Within r2SCAN+U, Mg14CoMnO16 (magnesium cobalt manganese oxide) in P4/mmm, tetragonal is found to have an average on-site force constant of Mg of 185 N/m, an average on-site force constant of Co of 199 N/m, an average on-site force constant of Mn of 195 N/m and an average on-site force constant of O of 192 N/m.
RbNbO(AsO4)Cl in P4/nmm, tetragonal was studied in DFT-r2SCAN, where its average on-site force constant of Rb equals 24 N/m, its average on-site force constant of Nb equals 561 N/m, its average on-site force constant of As equals 786 N/m, its average on-site force constant of O equals 278 N/m and its average on-site force constant of Cl equals 50 N/m.
AgCuGeSe3 in Cc, monoclinic was studied in DFT-r2SCAN, where its average on-site force constant of Ag equals 49 N/m, its average on-site force constant of Cu equals 65 N/m, its average on-site force constant of Ge equals 172 N/m and its average on-site force constant of Se equals 123 N/m.
Within DFT-r2SCAN, Zn2PtO4 (zinc platinum oxide) in Imma, orthorhombic is found to have an average on-site force constant of Zn of 156 N/m, an average on-site force constant of Pt of 695 N/m and an average on-site force constant of O of 231 N/m.
type-II clathrate Si was studied in DFT-r2SCAN, where its average on-site force constant of Si equals 208 N/m.
PrHo3S6 in P21/m was studied in DFT-r2SCAN, where its average on-site force constant of Pr equals 119 N/m, its average on-site force constant of Ho equals 138 N/m and its average on-site force constant of S equals 111 N/m.
IrTaO4 (iridium tantalum oxide) in I41md, tetragonal was studied in DFT-r2SCAN, where its average on-site force constant of Ir equals 552 N/m, its average on-site force constant of Ta equals 431 N/m and its average on-site force constant of O equals 267 N/m.
Within r2SCAN+rVV10, Bi2In2Te5 (bismuth indium telluride) in P-3m1, trigonal is found to have an average on-site force constant of Bi of 57 N/m, an average on-site force constant of In of 70 N/m and an average on-site force constant of Te of 66 N/m.
δ-Ni2Al3 in P-3m1 was studied in DFT-r2SCAN, where its average on-site force constant of Ni equals 165 N/m and its average on-site force constant of Al equals 144 N/m.
Within DFT-r2SCAN, BaZnCr2O8 (barium zinc chromium oxide) in R-3, rhombohedral is found to have an average on-site force constant of Ba of 65 N/m, an average on-site force constant of Zn of 120 N/m, an average on-site force constant of Cr of 1001 N/m and an average on-site force constant of O of 266 N/m.
Within DFT-r2SCAN, MgZn2S3 (magnesium zinc sulfide) in Imm2, orthorhombic is found to have an average on-site force constant of Mg of 119 N/m, an average on-site force constant of Zn of 108 N/m and an average on-site force constant of S of 146 N/m.
Within DFT-r2SCAN, NbCoB2 (niobium cobalt boride) in Pnma, orthorhombic is found to have an average on-site force constant of Nb of 258 N/m, an average on-site force constant of Co of 236 N/m and an average on-site force constant of B of 227 N/m.
Ba3CrO6 (barium chromium oxide) in Cmc21, orthorhombic was studied in DFT-r2SCAN, where its average on-site force constant of Ba equals 110 N/m, its average on-site force constant of Cr equals 976 N/m and its average on-site force constant of O equals 196 N/m.
Within r2SCAN+rVV10, Rb2AgBr3 (rubidium silver bromide) in Pnma, orthorhombic is found to have an average on-site force constant of Rb of 30 N/m, an average on-site force constant of Ag of 42 N/m and an average on-site force constant of Br of 43 N/m.
K4UO2(PO4)2 in P42/nmc was studied in DFT-r2SCAN, where its average on-site force constant of K equals 36 N/m, its average on-site force constant of U equals 775 N/m, its average on-site force constant of P equals 979 N/m and its average on-site force constant of O equals 291 N/m.
Within DFT-r2SCAN, BiTiNbO6 in P1 is found to have an average on-site force constant of Bi of 167 N/m, an average on-site force constant of Ti of 361 N/m, an average on-site force constant of Nb of 519 N/m and an average on-site force constant of O of 199 N/m.
rock-salt BaO in Fm-3m was studied in DFT-r2SCAN, where its average on-site force constant of Ba equals 85 N/m and its average on-site force constant of O equals 53 N/m.
rhombohedral Fe3B7O13Cl was studied in r2SCAN+U, where its average on-site force constant of Fe equals 149 N/m, its average on-site force constant of B equals 543 N/m, its average on-site force constant of O equals 425 N/m and its average on-site force constant of Cl equals 61 N/m.
ordered ZnGe0.5Si0.5N2 in I-42m, tetragonal was studied in DFT-r2SCAN, where its average on-site force constant of Zn equals 186 N/m, its average on-site force constant of Ge equals 417 N/m, its average on-site force constant of Si equals 507 N/m and its average on-site force constant of N equals 336 N/m.
Within DFT-r2SCAN, Cu3Au-type ScPt3 is found to have an average on-site force constant of Sc of 142 N/m and an average on-site force constant of Pt of 179 N/m.
C10H10MnN8O6 in P-1, triclinic was studied in r2SCAN+rVV10, where its average on-site force constant of Mn equals 138 N/m, its average on-site force constant of C equals 844 N/m, its average on-site force constant of O equals 455 N/m, its average on-site force constant of N equals 703 N/m and its average on-site force constant of H equals 235 N/m.
Within r2SCAN+rVV10, Ba(OH)2·H2O in Pmc21 is found to have an average on-site force constant of Ba of 111 N/m, an average on-site force constant of O of 371 N/m and an average on-site force constant of H of 247 N/m.
Within r2SCAN+U, CrVAsO6 in P42nm, tetragonal is found to have an average on-site force constant of Cr of 381 N/m, an average on-site force constant of V of 370 N/m, an average on-site force constant of As of 479 N/m and an average on-site force constant of O of 269 N/m.
Co2FeGeO6 in R3 was studied in r2SCAN+U, where its average on-site force constant of Co equals 338 N/m, its average on-site force constant of Fe equals 236 N/m, its average on-site force constant of Ge equals 395 N/m and its average on-site force constant of O equals 247 N/m.